DFT results

monoclinic Hf$_{2}$Ta$_{3}$NbC$_{6}$ in P2/m, No. 10, $\mathrm{Mo_{Ta}}$ (site 1 of 2), 1 out of 6; GGA-PBEsol; substitution energy E$_{sub}$ 1.61 eV
rhombohedral ZnSiO$_{3}$ in R32, No. 155, $\mathrm{Al_{Si}}$, 1 out of 8; MACE-MPA-0 (machine-learned potential); substitution energy E$_{sub}$ -0.59 eV
tetragonal Ag$_{2}$O in P4$_{2}$/nnm, No. 134, $\mathrm{As_{O}}$, 1-in-8 doping, with -1.6% equibiaxial strain parallel to (001); LDA (remark: doubtful: it includes the strain energy of another functional's geometry); substitution energy E$_{sub}$ 2.51 eV
GaAl5As6 in Cm, Ge substituting for As (site 2 of 6), 1 in 18; optB86b-vdW (remark: doubtful: it includes the strain energy of another functional's geometry); substitution energy E$_{sub}$ 1.60 eV
trigonal Ti$_{4}$Al$_{2}$BC in P$\bar{3}$m1, No. 164, $\mathrm{O_{C}}$, 1 out of 4; GGA-PBEsol; substitution energy E$_{sub}$ -3.80 eV
rhombohedral ScAlN$_{2}$ in R$\bar{3}$m, No. 166, $\mathrm{Hg_{Al}}$, 1 out of 8; r2SCAN+rVV10 (remark: doubtful: it includes the strain energy of another functional's geometry); substitution energy E$_{sub}$ 7.96 eV
hexagonal TiMoTe$_{4}$ in P$\bar{6}$m2, No. 187, $\mathrm{Bi_{Te}}$ (next to 3 Mo), 1 out of 16; rev-vdW-DF2; substitution energy E$_{sub}$ 1.24 eV
monoclinic GaAl$_{2}$N$_{3}$ in P2, No. 3, $\mathrm{O_{N}}$ (next to 2 Al and 2 Ga), 1 out of 12; MACE-MPA-0 (machine-learned potential); substitution energy E$_{sub}$ -2.08 eV
orthorhombic MoN in Amm2, No. 38, $\mathrm{Nb_{Mo}}$, 1-in-16 doping, with -3% equibiaxial strain parallel to (10$\bar{1}$0); r²SCAN; substitution energy E$_{sub}$ -1.73 eV
trigonal HfZrS$_{3}$Se in P3m1, No. 156, $\mathrm{P_{Se}}$ (next to 3 Hf), 1 out of 6; MACE-MPA-0+D3(BJ) (machine-learned potential); substitution energy E$_{sub}$ 1.99 eV
zincblende AlN, $\mathrm{Sc_{Al}}$, 1 out of 27; r²SCAN (remark: doubtful); substitution energy E$_{sub}$ 0.34 eV
rhombohedral Co$_{4}$SiGe$_{3}$ in R3, No. 146, $\mathrm{Sb_{Si}}$, 1 out of 4; LDA (remark: doubtful: it includes the strain energy of another functional's geometry); substitution energy E$_{sub}$ 2.12 eV
GeP, $\mathrm{As_{Ge}}$ (site 3 of 3) in a sheet, 1 out of 18; PET-OMat-S (machine-learned potential); substitution energy E$_{sub}$ 0.68 eV
hexagonal TaMoS$_{2}$Se$_{2}$ in P$\bar{6}$m2, No. 187, $\mathrm{Bi_{Ta}}$, 1 out of 4; PBE+D3(BJ); substitution energy E$_{sub}$ 4.65 eV
InSb, $\mathrm{Fe_{In}}$, 1 out of 16; r²SCAN (remark: doubtful); substitution energy E$_{sub}$ 1.67 eV
monoclinic WMoS$_{3}$Se in Cm, No. 8, $\mathrm{Fe_{Mo}}$ (next to 5 S and 1 Se), 1 out of 4; r2SCAN+rVV10 (remark: doubtful: it includes the strain energy of another functional's geometry); substitution energy E$_{sub}$ 3.13 eV
beta-InSe, $\mathrm{I_{Se}}$, 1 out of 16; r2SCAN+D3(BJ)-ATM (remark: doubtful); substitution energy E$_{sub}$ 1.21 eV
hexagonal La$_{3}$Si$_{3}$Sb in P$\bar{6}$m2, No. 187, $\mathrm{Sn_{Sb}}$, 1 out of 4; PET-MAD-S 1.6 (machine-learned potential); substitution energy E$_{sub}$ 0.12 eV
tetragonal Pb$_{3}$SSe$_{2}$ in I4/mmm, No. 139, $\mathrm{As_{Se}}$, 1 out of 10; vdW-DF-C09 (remark: doubtful: it includes the strain energy of another functional's geometry); substitution energy E$_{sub}$ 1.76 eV
monoclinic Ge$_{3}$Bi$_{2}$Te$_{6}$ in Cm, No. 8, $\mathrm{In_{Ge}}$ (site 2 of 3), 1 out of 9; PET-MAD-S 1.6 (machine-learned potential) (remark: doubtful: it includes the strain energy of another functional's geometry); substitution energy E$_{sub}$ -0.77 eV
cubic perovskite BaZrO$_{3}$, $\mathrm{Sr_{Ba}}$, 1 out of 8; rSCAN (remark: doubtful: it includes the strain energy of another functional's geometry); substitution energy E$_{sub}$ 0.15 eV
monoclinic MgHg$_{2}$Zn$_{3}$S$_{6}$ in Cm, No. 8, $\mathrm{Cd_{Zn}}$ (site 3 of 3), 1 out of 6; MACE-MPA-0 (machine-learned potential); substitution energy E$_{sub}$ 0.40 eV
TaSi2 in P3112, Hf substituting for Ta, 1 in 9; SCAN (remark: doubtful: it includes the strain energy of another functional's geometry); substitution energy E$_{sub}$ -0.20 eV
tetragonal NaFeAs in P4/nmm, No. 129, $\mathrm{Co_{Fe}}$, 1 out of 8; rSCAN (remark: doubtful: it includes the strain energy of another functional's geometry); substitution energy E$_{sub}$ -0.69 eV
NaAgSc2Te2Se2 in P4/mmm, Zn substituting for Ag, 1 in 4; GGA-PBE; substitution energy E$_{sub}$ -0.47 eV
tetragonal BP in I$\bar{4}$m2, No. 119, $\mathrm{Be_{B}}$, 1-in-16 doping, with +1.5% equibiaxial strain parallel to (001); GGA-PBEsol (remark: doubtful: it includes the strain energy of another functional's geometry); substitution energy E$_{sub}$ 0.97 eV
TiW3C2N2 in P3m1, Si substituting for C (next to 6 W), 1 in 8; GGA-PBE (remark: doubtful: it includes the strain energy of another functional's geometry); substitution energy E$_{sub}$ 3.51 eV
LiSbSe$_{2}$, $\mathrm{Bi_{Se}}$ (6-fold site) in a sheet, 1 out of 16; PBE+D3(BJ) (remark: doubtful: it includes the strain energy of another functional's geometry); substitution energy E$_{sub}$ 2.13 eV
monoclinic Li$_{4}$NH in C2/c, No. 15, $\mathrm{C_{N}}$, 1 out of 4; GGA-PBEsol; substitution energy E$_{sub}$ 3.95 eV
trigonal InAlP$_{2}$ in P3m1, No. 156, $\mathrm{Si_{Al}}$, 1 out of 9; PBE+D3 (remark: doubtful: it includes the strain energy of another functional's geometry); substitution energy E$_{sub}$ 1.80 eV
trigonal NiS in P$\bar{3}$m1, No. 164, $\mathrm{Se_{S}}$, 1 out of 18; r²SCAN (remark: doubtful: it includes the strain energy of another functional's geometry); substitution energy E$_{sub}$ 0.29 eV
CoNiSi4 in P4/mmm, In substituting for Si, under -1% of biaxial strain in the (001) plane, 1 in 16; GGA-PBEsol; substitution energy E$_{sub}$ 1.93 eV